Calculations on In3AgLa2 (P3m1, No. 156) (pressurized to 4.5 GPa) with WC yield a density of states within about 0.2 eV of the Fermi level of 0.268 states/eV per atom. With r²SCAN, we obtain for InSnSb (F-43m) (on the lattice of AgSnSb) a density of states within about 0.2 eV of the Fermi level of 0.552 states/eV per atom and a mean Fermi velocity of 12.05 10⁵ m/s. Calculations on B19 PtV (Pmma, No. 51) (-1.6% uniaxial strain parallel to [010]) with HSE yield a density of states within about 0.2 eV of the Fermi level of 0.737 states/eV per atom, a mean Fermi velocity of 4.292 10⁵ m/s, an energy relative to the unstrained cell of 5.896 meV/atom and a uniaxial stress, positive in tension of -8.670 GPa. With revTPSS, we obtain for AuSc2LiO2Te2 (P-4m2, No. 115) a density of states within about 0.2 eV of the Fermi level of 0.083 states/eV per atom. Calculations on Pt3Fe3Sb2As (P-6, No. 174) (lattice parameters set to Fe3Ni3Sb2As values) with MS0 yield a density of states within about 0.2 eV of the Fermi level of 0.383 states/eV per atom, a spin polarisation near the Fermi level of 5.88 % and a largest spin moment on one atom of 2.513 μB. With WC, we obtain for InCoNiSc (F-43m, No. 216) (lattice parameters set to ScIrCoIn values) a density of states within about 0.2 eV of the Fermi level of 0.575 states/eV per atom, a mean Fermi velocity of 3.819 10⁵ m/s, a spin polarisation near the Fermi level of 2.65 % and a largest spin moment on one atom of 0.853 μB. With TM, we obtain for Ge2C (Imm2, No. 44) a density of states within about 0.2 eV of the Fermi level of 0.087 states/eV per atom. Calculations on C11b AlCr2 (I4/mmm, No. 139) (under biaxial strain of +1.6% in the (110) plane, other dimensions fixed) with HISS yield a density of states within about 0.2 eV of the Fermi level of 0.384 states/eV per atom, a mean Fermi velocity of 5.511 10⁵ m/s, an energy relative to the unstrained cell of 9.386 meV/atom and a mean in-plane stress, positive in tension of 7.412 GPa. Calculations on Sn2Cu2NiAg3 (Amm2, No. 38) with HSE (remark: doubtful: differences from other cells or methods may come from unequal k-meshes, smearings or other settings) yield a density of states within about 0.2 eV of the Fermi level of 0.305 states/eV per atom. With HSE, we obtain for WTa3 (Pm-3n, No. 223) a density of states within about 0.2 eV of the Fermi level of 0.895 states/eV per atom. Calculations on Hf6CNO (P312, No. 149) (-4.5% strain along [1-100], no Poisson relaxation) with MS-B86bl yield a density of states within about 0.2 eV of the Fermi level of 0.653 states/eV per atom. With r²SCAN+rVV10, we obtain for CMo2 (P-3m1, No. 164) (under biaxial strain of +1.5% in the (10-10) plane, other dimensions fixed) a density of states within about 0.2 eV of the Fermi level of 0.489 states/eV per atom, a mean Fermi velocity of 6.277 10⁵ m/s, an energy relative to the unstrained cell of 11.77 meV/atom and a mean in-plane stress, positive in tension of 9.742 GPa. With DFT-LDA, we obtain for TaVRu2 (P4/mmm) (on the lattice of ZrVRu2) a density of states within about 0.2 eV of the Fermi level of 1.564 states/eV per atom, a mean Fermi velocity of 2.552 10⁵ m/s, a spin polarisation near the Fermi level of 47.49 % and a largest spin moment on one atom of 0.890 μB. With r²SCAN, we obtain for PtLaGe3 (I4mm, No. 107) (+3% strain along [001], no Poisson relaxation) a density of states within about 0.2 eV of the Fermi level of 0.250 states/eV per atom, an energy relative to the unstrained cell of 8.812 meV/atom and a uniaxial stress, positive in tension of 4.386 GPa. Calculations on In2Pd (I4/mcm, No. 140) with WC (remark: doubtful) yield a density of states within about 0.2 eV of the Fermi level of 0.367 states/eV per atom. With r²SCAN+SOC, we obtain for Ga3ScSe2Te4 (R3m, No. 160) a density of states within about 0.2 eV of the Fermi level of 0.305 states/eV per atom.